Calculations on a surface Ru atom (bonded to 3 H and 9 Ru, and to Al of the adsorbate; 0.1 Å above the adsorbate-free surface's top heavy atom; one of 2 alike) beside intact adsorbed AlHMe2 on H/Ru(0001) (1 ML, fcc hollow) (coverage 0.99 per nm²) with r2SCAN ΔSCF on r2SCAN+rVV10 geometries (remark: its lab check passed, but had no case like this; a bond of the surface opens) yield a Ru 3d5/2 core-level binding energy relative to EF (calibrated against one experimental peak) of 279.79 eV, a ΔEB(Ru 3d5/2) relative to the substrate line of -0.20 eV, an initial-state Ru 3d5/2 chemical shift referenced to the substrate signal of -0.25 eV and a final-state contribution to the Ru 3d5/2 core-level shift relative to the substrate peak of 0.05 eV.
With r2SCAN ΔSCF on r2SCAN+rVV10 geometries, we obtain for a surface Ru atom (bonded to H, 6 Al and 4 Ru, and to C and Pt of the adsorbate; 0.3 Å above the adsorbate-free surface's top heavy atom) beside intact adsorbed Pt(MeCp)Me3 on pristine RuAl(110) (coverage 1.00 per nm²) (remark: its lab check passed, but had no case like this; partly dissociated, with a bond stretched by over 18%; its calibration, in a metal, may not carry over; at best metastable, as a reacted form is lower) a Ru 3d5/2 core-level binding energy relative to EF (calibrated against one experimental peak) of 279.02 eV.
With HSE06 ΔSCF on r2SCAN+rVV10 geometries, we obtain for a Ru atom (in O4Ru; bonded to 4 O, and to N of the surface) of reacted RuO4 (split into O3Ru (on Ga and N) and O (on Ga)) on pristine GaN(101̄0) (coverage 1.01 per nm²) (remark: its lab check passed, but had no case like this; its calibration, in a metal, may not carry over; other products may be lower; less sure, as electrons probably drifted into a level that the hole pulls down; functionals disagree widely; less sure for a transition metal in a compound) a Ru 3d5/2 BE (vs. E_vac of the adsorbate-free surface, one-point calibration to experiment) of 289.62 eV.